DFT results

When Cu substituting for Si in Co2HfSi2 [I4/mmm] (1 in 10) is calculated with HSE06, the mean density of states in a window of roughly ±0.4 eV centred on EF is 0.301 states/eV per atom. When Ru2CoCu2Al5 [P4mm] is calculated with mBEEF, the mean density of states in a window of roughly ±0.4 eV centred on EF is 0.374 states/eV per atom, the degree of spin polarisation around EF is -0.07 % and the largest single-site spin moment (m_max) is 0.684 Bohr magnetons.